DFT results

* the aqueous conversion of [La(HSO4)(H2O)7]²⁺ (square antiprismatic, singlet, ligand bound by 1 sulfuryl O, protonated at sulfuryl O) to [La(HSO4)(H2O)8]²⁺ (tricapped trigonal prismatic, singlet, ligand bound by 1 sulfuryl O, protonated at sulfuryl O), balanced by liquid water; ligand, in any protonation state: sulfate: ωB97M-V/SMD//B3LYP-D4 with no outer waters (remark: not checked against measurements) ΔG° at 25 °C 1.9 kJ/mol